First-principles data

With r²SCAN shifted to the HSE06 gap, we obtain for Rb2PdRh2S4 (space group Fmmm) a refractive index for 589 nm light polarised parallel to the a-axis of 3.02, a b-axis refractive index at 589 nm of 2.95 and a refractive index n_c at 589 nm of 2.56.
Calculations on C₁₀H₈N₄O₂ (space group #2) with r²SCAN+rVV10 yield a ΔH_f of 0.06 eV per atom.
Calculations on CaAgAu2Al2 (space group P-3m1) with r2SCAN yield a ħω_p of 6.03 eV, an rms Fermi velocity ⟨v_F²⟩^(1/2) of 8.95 ×10⁵ m/s, an interconnect figure of merit ρλ of 12.9 ×10⁻¹⁶ Ω m², a ħω_p,min of 4.11 eV, a Drude plasma energy (maximum over directions) of 6.79 eV and a product of resistivity and electron mean free path along the most favourable axis of 11.1 ×10⁻¹⁶ Ω m².
Calculations on BaNbO₆Sb (space group #163) with r²SCAN shifted to the HSE06 gap yield a direct optical absorption onset E_onset at 1 μm⁻¹ of 4.79 eV, a calculated optical absorption onset relative to E_g of 0.58 eV, a direct optical absorption onset E_onset at 10 μm⁻¹ of 5.28 eV, a direct absorption coefficient at 589 nm of 0.00 per μm and an ideal solar cell efficiency η (thickness L = 0.5 μm, direct absorption) of 0.0 %.
With r²SCAN+rVV10, we obtain for Sr2YGaTe5 (space group Cmc21) a volume of 33.0 Å^3/atom.
With r2SCAN, we obtain for N₈Si₅Sr₂ (space group #31) a shear modulus μ of 97.4 GPa, a Young's modulus of 245 GPa, a transverse contraction ratio of 0.26, a volumetric mass density of 3.90 g/cm³, a hydrostatic bulk modulus of 169 GPa and a universal elastic anisotropy index of 0.45.
Calculations on orthorhombic palladium diselenide (space group #61) with r²SCAN+rVV10 yield a mean atoms-in-molecules (AIM) charge on Pd of 0.19 e and a mean atoms-in-molecules (AIM) charge on Se of -0.09 e.
With r²SCAN shifted to the HSE06 gap, we obtain for AgCaCuF₆ (space group #163) a calculated optical absorption onset relative to E_g of 0.00 eV, a direct optical absorption onset E_onset at 10 μm⁻¹ of 1.53 eV and a direct absorption coefficient at 589 nm of 51 per μm.